DFT results

Ta2O5 (C2); DD-RSH-CAM with spin-orbit coupling; theoretical DD-RSH-CAM E$_{g}$(min. direct) − E$_{g}$(fundamental) 0.52 eV
MgO$_{5}$Sn$_{2}$ (Cmcm, #63); DD-RSH-CAM with spin-orbit coupling; theoretical DD-RSH-CAM E$_{g}$(min. direct) − E$_{g}$(fundamental) 0.18 eV
CuGaMg$_{2}$S$_{4}$ (I$\bar{4}$2m, #121); DD-RSH-CAM with spin-orbit coupling; theoretical DD-RSH-CAM E$_{g}$(min. direct) − E$_{g}$(fundamental) 0.00 eV
In$_{2}$O$_{4}$Sr (Pnma, #62); DD-RSH-CAM with spin-orbit coupling; theoretical DD-RSH-CAM E$_{g}$(min. direct) − E$_{g}$(fundamental) 0.07 eV